Simulation summary

crystal & space group & case & functional & result \\
\hline
Pt$_{4}$InSb(010) surface & C2/m, #12 & 5.9 Å film & RPBE & calculated band gap E$_{g}$ 0.00 eV \\
ZnSnO3 & C2/m & - & DFT-PBE & G$_{Hill}$ 45.73 GPa; Young's modulus (Voigt–Reuss–Hill average) 121.5 GPa \\